| Formula | Symmetry | Case | Functional | Remark | Result |
|---|---|---|---|---|---|
| gaseous Ir(dmae) | - | name: (2-dimethylaminoethoxo)iridium | PBE0-D3(BJ)//ωB97X-D3(BJ) | - | triplet energy relative to the singlet (without ZPE) 0.25 eV |
| low-density a-InGaZnO4 (ρ = 4.75 g/cm³) | - | In atom (bonded to 4 O; to 5 O without the defect; 2.43 Å from the defect) at an O vacancy (charge +2; the missing O was bonded to 1 In and 1 Ga; nearest metals In at 2.4 Å, Ga at 2.5 Å, In at 3.0 Å, Ga at 3.3 Å and Zn at 3.3 Å) | LAK on r²SCAN geometries | such values missed their lab check, which had only other elements; a learned potential made the glass; includes a lasting rearrangement of the glass | C_Q (e²qQ/h) of ¹¹⁵In 609 MHz |
| reaction SiH3OC(CH3)(CHC(CH3)(O))* → acac* + SiH3* on Sc/Si-terminated ScSi(010) (axes c < a < b) | - | acac: acetylacetonate | harmonic transition-state theory on r²SCAN+rVV10//rev-vdW-DF2 | the same calculation in rev-vdW-DF2 missed its lab check on barriers; the program warned about an electronic state; it probably has a faster way to split | log10 of the reverse rate constant in s⁻¹ at 300 °C, per site at unit coverages 5.1; base-10 logarithm of the reactive sticking coefficient at 300 °C 0.0 |
| the Σ3 (55-1)/(117)[1-10] asymmetric tilt grain boundary in rock-salt ZrN | - | - | r2SCAN | not checked against measurements | Griffith work of fracture of the perfect crystal on the boundary planes 4.58 J/m^2 |
| AlOF in the amorphous phase | - | top Al atom (originally bonded to 4 F and 2 O) carrying 2 H (the surface has 2 F fewer), in a rebuilt form of the surface, 1.39 nm² cell | r²SCAN+rVV10 | a state may be metastable; one site of one small amorphous model | Bader partial charge on the aluminum atom 2.51 e; Q_Bader(ligands, total) -1.52 e; outward relaxation of the Al atom 0.02 Å; bond length from the Al atom to its nearest bonded surface atom 1.83 Å; residual coordination number of the Al atom to the surface 4 |
| short-circuited Ag(111)/Pca2_1-Hf0.5Zr0.5O2(001)/Ag(111) heterostructure | - | 8 cation planes thick, ordered alloy, fcc Ag strained to fit the film, abrupt single-domain model, polarization counted from cubic fluorite | r²SCAN+rVV10 | this method missed its lab check; includes any change in the interface's bonding | change in electron Schottky barrier height on polarization reversal (P away from minus toward the electrode) -0.23 eV; n-type SBH difference between polarization states (away from minus toward the electrode, scaled to large film thickness) -0.21 eV; screening length λ_eff -0.017 Å |
| diamond cubic elemental silicon | Fd-3m | substitutional Sb next to substitutional C, charge -1, Cs but nearly C3v symmetry, local vibrational mode: the highest of 2 | RPBE at r²SCAN's lattice | - | harmonic frequency calculated in the 64-atom host supercell with one k-point 763 cm-1 |
| the reaction Ir(cod)(Cp)* + O* → Ir(cod)* + cyclo[CH(O)CHCHCHCH]* on Ir(111) | - | cod: 1,5-cyclooctadiene | r²SCAN+rVV10//rev-vdW-DF2 | this method puts whole depositions too far uphill | ΔE of reaction with adsorbates at infinite separation -2.67 eV |
| polar orthorhombic (Pca21) ZrO2 with Y on 12.5% of the cation sites and Ta on 12.5% of the cation sites | - | stress-free, one quasi-random Zr24Y4Ta4O64 cell, uniform polarization reversal through the tetragonal structure | PBEsol | not checked against measurements | polarization reversal barrier 31.5 meV per formula unit; energy of the switched state referenced to the as-built state, dopants staying on the same sites -1.4 meV per formula unit; spontaneous polarization Ps (half the switched charge along c) 53.0 μC/cm2 |
| a-Si3N4 with 4.3 NH2/nm² and 4.3 NH/nm² | - | reaction N-H* + HfCp2Me2 → N-Hf(C5H5)2Me* + CH4 (HfCp2Me2 = bis(cyclopentadienyl)dimethylhafnium), 1.16 nm² cell, gas at 10 Pa | transition-state theory on ωB97M-V//r²SCAN+rVV10 | r2SCAN+rVV10 missed its lab check on sticking probabilities; its edge-sharing tetrahedra may be unusually reactive; one patch of a glass that a learned potential made; the slab has a lower form | log10 of net reaction events per site per second at 150 °C, disregarding competing reactions -4.9; log10 of net reaction events per site per second at 250 °C, disregarding competing reactions -4.5; log10 of net reaction events per site per second at 350 °C, disregarding competing reactions -4.3; log10 of net reaction events per site per second at 450 °C, disregarding competing reactions -4.1 |
| bare α-Al2O3(0001) | - | ligand transfer O* + CF4 → O-CF3* + F*, which hands F to a top Al atom (originally bonded to 3 O), 1.37 nm² cell | RPBE//r²SCAN+rVV10 | not checked against measurements | reaction barrier with respect to the adsorbed reactant 1.73 eV; transition-state energy relative to the separated reactants 1.86 eV; overall energy barrier (largest energy rise from any state to any later state) 1.86 eV |
| reaction (CH3)2NNH2* → N(CH3)2* + NH2* on Ru(0001) precovered with 1.9 (EtCp) per nm² | - | 1.59 nm² cell | harmonic transition-state theory on r²SCAN+rVV10//rev-vdW-DF2 | the same calculation in rev-vdW-DF2 missed its lab check on clean surfaces' barriers; any barrier to entering the layer is left out; may be too fast, as any rise to the separated fragments isn't counted | log10 of the probability of reaction per impinging gas molecule at 300 °C, provided the layer does not block it 0.0 |
| AlH(CH3)Cl(a) → AlHCl(a) + CH3(a), RhAl(110), Al/Rh termination | - | - | optB88-vdW//rev-vdW-DF2 | this method puts whole depositions too far uphill; a bond is so stretched that an adsorbate may be little more than its pieces | ΔE of reaction with adsorbates at infinite separation 0.33 eV |
| electron-induced dipolar dissociation of gaseous GeOF into O⁻ and GeF⁺ | - | - | CCSD(T)//ωB97X-D3(BJ) | not checked against measurements | thermochemical threshold at 0 K 10.14 eV |
| gas-phase reaction Zr(MeCp)2Me(OMe) + HF → Zr(MeCp)2MeF + MeOH | - | - | transition-state theory on PBE0-D3(BJ) | not checked against measurements; the reactants first form a complex; the barrier from the reactants' complex may be much higher | log10(k′/s⁻¹), with k′ the pseudo-first-order rate constant at 100 Pa co-reactant and 200 °C 5.1; log10(k′/s⁻¹), with k′ the pseudo-first-order rate constant at 100 Pa co-reactant and 300 °C 4.6; log10(k′/s⁻¹), with k′ the pseudo-first-order rate constant at 100 Pa co-reactant and 400 °C 4.2 |
| gas-phase dissociation Ru(allyl)Br⁺ → Ru(allyl)⁺ + Br | - | - | ωB97M-V//ωB97X-D3(BJ) | not checked against measurements; a ground state's spin is unsure | reaction energy for dissociation at 0 K 2.08 eV |
| Cr-doped wurtzite AlN with Cr on 33.3% of cation sites | - | stress-free, one quasi-random Al32Cr16N48 cell, uniform polarization reversal through the layered hexagonal structure | PBEsol | not checked against measurements; a structure has almost no gap, so the k-mesh may be too coarse; an electronic state is unsure | polarization reversal barrier 50.7 meV per formula unit; energy of the switched state referenced to the as-built state, dopants staying on the same sites 4.7 meV per formula unit |
| aqueous [RuF3(H2O)3]⁻ ion | - | octahedral, singlet | ωB97M-V/SMD//B3LYP-D4 with no outer waters | - | Ru IAO atomic charge 0.98 e; mean IAO charge of the coordinated fluorine atoms -0.78 e; IAO group charge averaged over the water ligands 0.12 e; max q_IAO(H) 0.429 e |
| amorphous multicomponent oxide with In, Ga and Zn cations in a mole ratio of 1:4:1 | - | Ga atom (bonded to 4 O; 2.34 Å from the defect) at an O vacancy holding one H (charge -1; as H on metal; the missing O was bonded to 3 Ga; nearest metals Ga at 1.5 Å, Ga at 1.6 Å, Ga at 2.1 Å, Ga at 2.7 Å and Ga at 3.4 Å) | LAK on r²SCAN geometries | such values missed their lab check; a learned potential made the glass; metals trap two of the electrons, and in HSE06 such forms are almost never as stable as charge +1 | ⁷¹Ga C_Q -20.4 MHz |
| Si-doped polar orthorhombic (Pca2_1) Hf0.5Zr0.5O2 with Si on 6.25% of the cation sites and uncompensated vacancies on 3.12% of the O sites | - | stress-free, one quasi-random Hf15Zr15Si2O62 cell, uniform polarization reversal through the tetragonal structure | LDA | the same calculation in r2SCAN+rVV10 missed its lab check; the polar phase is strongly distorted; real films switch at far lower fields | Ec,int from the path's maximum slope, forward direction 16.1 MV/cm; intrinsic Ec from the steepest slope of the path (backward) 6.8 MV/cm |
| amorphous In-Zn oxide (In:Zn = 1:1) | - | In atom (with a share of the trapped electrons; neighbours O at 2.18, 2.23, 2.25 and 2.60 Å; nearest metal In at 3.07 Å; 1.58 Å from the defect) at an O vacancy holding one H (charge -1; as H on metal; the missing O was bonded to 2 In and 1 Zn; nearest metals In at 1.6 Å, In at 1.8 Å, Zn at 2.3 Å, In at 3.2 Å and In at 3.3 Å) | HSE06 on r²SCAN geometries | such values missed their lab check, which had only other elements; a learned potential made the glass; the structure isn't a minimum in HSE06; it may ionize in a larger cell; metals trap two of the electrons, and in HSE06 such forms are almost never as stable as charge +1 | C_Q (e²qQ/h) of ¹¹⁵In -270 MHz; electric-field-gradient (EFG) asymmetry η 0.57 |
| single Al-for-Ir substitution 3.5 Å under the terminating Si plane of IrSi(011) | - | axes b < a < c | rev-vdW-DF2 | a whole plane shifted sideways, so it may depend on the slab's size | vertical position of Al above the clean surface's outermost atoms -3.26 Å; shift of Al from its lattice site 0.26 Å; nearest Al–Si separation 2.51 Å; nearest Al–Ir separation 2.61 Å; AIM atomic charge q_Al 1.95 e; largest atomic displacement in the host lattice 0.40 Å |
| Ta((CH3)3CNH)(NH3) adsorbed on N-terminated ε-TaN(10-11) | - | - | optB88-vdW//rev-vdW-DF2 | the same calculation in rev-vdW-DF2 missed its lab check | formation energy referenced to solid Ta and gas-phase CH4, NH3 and H2 0.24 eV |
| CH2CCHC* → CH2C* + CHC* over the Si-terminated (011) facet of PtSi (b < a < c) | - | - | harmonic transition-state theory on r²SCAN+rVV10//rev-vdW-DF2 | the same calculation in rev-vdW-DF2 missed its lab check on barriers; the surface itself rearranges | log10 of the reverse rate constant in s⁻¹ at 300 °C, per site at unit coverages 4.8 |
| NMe3 adsorbed on W(110), with half a layer of O in threefold hollows (2×1) | - | coverage 0.88 per nm², intact | r²SCAN+rVV10 | - | surface preparation energy (distortion to the adsorption geometry) 0.31 eV; adsorbate preparation energy 0.08 eV; interaction energy between the distorted adsorbate and distorted surface -1.40 eV; adsorption energy contribution from nonlocal vdW correlation -0.48 eV |
| bare Pt(111) | - | reaction [C5H6O2]H* + MoO2Cl2 → [C5H6O2]MoOCl2(OH)* at a full inhibitor layer of acetylacetone (enol) (bound by Hacac → C5H7O2* + ½ H2; 2.4 per nm²), 1.67 nm² cell, gas at 10 Pa | transition-state theory on rev-vdW-DF2//r²SCAN+rVV10 | not checked against measurements; with estimated vibrations | log10 of the surface reaction rate constant relative to the adsorbed state, k in s⁻¹, T = 400 °C 8.0 |
| gas-phase dissociation AlCpCl⁺ → AlCl + Cp⁺ | - | - | ωB97M-V//ωB97X-D3(BJ) | not checked against measurements | reaction energy for dissociation at 0 K 3.99 eV |
| pristine rhodium (111) substrate | - | surface Rh atom (bonded to 9 Rh, and to Al of the adsorbate; level with the adsorbate-free surface's top heavy atom) beside intact adsorbed AlMe3, coverage 1.01 per nm² | RPBE ΔSCF on r²SCAN+rVV10 geometries | its lab check passed, but had no case like this | Rh 3d5/2 BE (vs. EF, one-point calibration to experiment) 306.80 eV; XPS chemical shift of Rh 3d5/2 from the substrate component -0.42 eV |
| second intermediate in the aqueous cleavage of the Si-O bond of Si(OH)F2-OSiH3 (a cluster model of SiO2) by water (helped by NH4⁺) | - | 3 further explicit waters, etchant at 1 mol/L, associative path; at this point: adduct | ωB97M-V/SMD//B3LYP-D4 | - | Wiberg bond order between the central Si and the leaving O 0.65; net atomic charge of the silicon centre from intrinsic atomic orbitals 1.95 e; net atomic charge of the leaving O from IAO population analysis -1.01 e |
| titanium disilicide | Fddd | randomly distributed Si vacancies, 2.9 per 100 lattice sites, or 4% of the Si sites, atoms at rest, averaged over directions | r²SCAN + Kubo-Greenwood on PBEsol geometries | not checked against measurements | residual resistivity ρ0 65.3 uOhm cm; residual resistivity per unit defect concentration 23 μΩ cm per % of sites |
| polar orthorhombic (Pca21) HfO2 | - | clamped to the polar phase's (001) plane at +3% biaxial strain, in its own lowest orientation | LDA | not checked against measurements | energy relative to the polar orthorhombic Pca2_1 film -20.5 meV per formula unit |
| wurtzite gallium mononitride | - | N vacancy next to As replacing N, charge +3, atom: N with 4 Ga at 1.88 to 2.05 Å, 3.2 Å from the defect | PBEsol ΔSCF on r²SCAN geometries | such values missed their lab check | EB(N 1s) − EB(N 1s, perfect crystal) 1.29 eV |